Simulation summary

formula  symmetry  case  functional  remark  result
V(110)/orthorhombic perovskite-structured CaZrO3(001)  -  -  r2SCAN+rVV10 with HSE06 band edges  -  electron barrier height 0.831 eV
W on CdSe(0001)  -  -  r2SCAN with HSE06 band edges  this method failed a lab check: a barrier's change between two contacts on one III–V crystal; this method failed a lab check: a barrier's change between two nitrides or other such compounds on Si or Ge  electron barrier height -0.602 eV; hole barrier height 2.02 eV
TiO2(112) (I41/amd) on top of Ta3N5(110), lattice match 3  -  -  r2SCAN+rVV10  -  ideal work of separation 1.18 J/m²; shortest interatomic distance across the interface 1.90 Å; interface dipole 0.765 eV
Pnma TiSi(110) on Fd-3m C(100)  -  -  r2SCAN+rVV10 with HSE06 band edges  this method failed a lab check: a barrier's change between two metals on one substrate  electron barrier height 4.04 eV; hole barrier height 1.27 eV
interface of GaSb with AlAs1−xSbx (x = 0.6875) grown on AlAs0.3125Sb0.6875(001)  -  -  HSE06 + spin-orbit coupling  -  electron barrier from GaSb into AlAs0.3125Sb0.6875 0.153 eV; hole barrier from GaSb into AlAs0.3125Sb0.6875 0.671 eV; calculated band gap of GaSb 0.671 eV; calculated band gap of AlAs0.3125Sb0.6875 1.50 eV
SrF2(110) on top of AgCoO2(10-10)  -  -  r2SCAN+rVV10  -  ideal work of separation 0.621 J/m²; shortest interatomic distance across the interface 2.48 Å; interface dipole -0.748 eV
Ag(100)/Y3Al5O12(110) interface  -  -  r2SCAN+rVV10 with HSE06 band edges  this method failed a lab check: a barrier's change between two metals on one substrate  electron barrier height 2.80 eV; hole barrier height 3.45 eV
R-3m LaCuO2(01-12) on Cmcm DyCl3(001)  -  -  r2SCAN+rVV10 with HSE06 band edges  4f levels left out  hole barrier from LaCuO2 into DyCl3 0.865 eV; electron barrier from DyCl3 into LaCuO2 -0.104 eV
bilayer AgTe  -  -  r2SCAN+rVV10  -  normal stiffness per unit area 50.5 GPa/nm; ks 20.4 GPa/nm; interlayer distance between facing atomic planes 3.03 Å
Y3Ni2RuAl3(10-11) slab  No. 189  NM calculation  r2SCAN  -  γ_surf 1.50 J/m²
LiCl(100)/SiO2(001) (P41212) stack  -  -  r2SCAN+rVV10 with HSE06 band edges  -  hole barrier from LiCl into SiO2 0.700 eV; electron barrier from SiO2 into LiCl 1.04 eV
Pt(100) on top of RuAl(100), lattice match 4  -  -  r2SCAN+rVV10  -  ideal work of separation 4.82 J/m²; shortest interatomic distance across the interface 2.45 Å; contact potential difference Φ(Pt) − Φ(RuAl) 1.26 eV
RbC9  No. 191  -  r2SCAN  -  B0 93 GPa
monolayer MoS2/Tl(10-10) interface  -  -  r2SCAN+rVV10 with HSE06 band edges  this method failed a lab check: a barrier's change between two contacts, against spectra  electron barrier height 0.249 eV; hole barrier height 1.83 eV
SrSnO3(010)/SrTiO3(100) stack  -  -  r2SCAN+rVV10 with HSE06 band edges  -  hole barrier from SrSnO3 into SrTiO3 -0.495 eV; electron barrier from SrTiO3 into SrSnO3 -0.257 eV
monolayer SnS/NbS2 interface  -  -  r2SCAN+rVV10 with HSE06 band edges  this method failed a lab check: a barrier's change between two contacts, against spectra  electron barrier height 1.89 eV; hole barrier height 0.244 eV
MgI2(0001)/SrBr2(110) stack  -  -  r2SCAN+rVV10 with HSE06 band edges  -  hole barrier from MgI2 into SrBr2 0.334 eV; electron barrier from SrBr2 into MgI2 -1.04 eV
GaS(0001)/Bi2Te2S(0001) stack  -  -  r2SCAN+rVV10 with HSE06 band edges  -  hole barrier from GaS into Bi2Te2S -0.783 eV; electron barrier from Bi2Te2S into GaS 1.26 eV
Sc6Ga2C  Fm-3m  -  r2SCAN  -  modulus of elasticity in shear 57 GPa; Young modulus 139 GPa
Mg on a BP(110) substrate  -  -  r2SCAN with HSE06 band edges  this method failed a lab check: a barrier's change between two contacts on one III–V crystal; this method failed a lab check: a barrier's change between two nitrides or other such compounds on Si or Ge  electron barrier height 1.41 eV; hole barrier height 0.540 eV
P63/mmc TaS2(0001) on Fm-3m BaO(100)  -  -  r2SCAN+rVV10  -  shortest interatomic distance across the interface 3.33 Å; interface dipole 2.66 eV
P-3m1 MgCl2(0001) on Cmc21 Ag2GeS3(100)  -  -  r2SCAN+rVV10  -  ideal work of separation 0.193 J/m²; shortest interatomic distance across the interface 3.44 Å; interface dipole -0.114 eV
AlAs(110) on top of ScAlN2(010) [wurtzite (10-10)], lattice match 2  -  -  r2SCAN+rVV10  -  ideal work of separation 1.48 J/m²; shortest interatomic distance across the interface 1.87 Å; interface dipole 2.76 eV
I41/amd ZrSiO4(100) on R-3m KErS2(0001)  -  -  r2SCAN+rVV10  -  ideal work of separation 0.228 J/m²; shortest interatomic distance across the interface 2.84 Å; interface dipole 1.25 eV